## free-standing (101) slab of polar orthorhombic (Pca21) ZrO2 with 8 cation layers, polar axis c, with 1 × (O replaced by N on the positive face and H⁺ added on the negative face) per 37 Å² cell
r2SCAN on r2SCAN+rVV10 geometries results
remark: not checked against measurements; the bare film is only metastable
energy change relative to the clean slab per surface charge pair added, with NH3 uptake and H2O release (negative if favourable): 0.091 eV

## diffusion of the interstitial F along the (113) twin boundary in C54 TiSi2, with a the shortest axis and c the longest
RPBE results
remark: not checked against measurements; some host atoms leave their sites in the lowest form
diffusion barrier along [1-10]: 1.39 eV
in-plane diffusion barrier normal to [1-10]: 1.52 eV
lowest activation energy for migration along the boundary minus that in the bulk: 1.12 eV
migration barrier in the easiest direction minus the bulk's, plus the segregation energy: -1.25 eV

## Al7BN8 (Cm, #8), Si interstitial defect, an ordered alloy, in the growth that favours it most, with chemical potentials relative to the elements of 0 eV for Si
r2SCAN with HSE06 band edges results
remark: a lower state may be missing; not converged with the cell's size; not checked against measurements
formation energy (charge +1, Fermi level at VBM): 0.16 eV

## amorphous In-Ga-Zn oxide (In:Ga:Zn = 5:1:6), In atom (bonded to 5 O at 2.09 to 2.26 Å), defect-free, quenched sample 7
HSE06 on r2SCAN geometries results
remark: such values missed their lab check, which had only other elements; a learned potential made the glass; the sign means little, as η is near 1
QCC C_Q for In-115: 266 MHz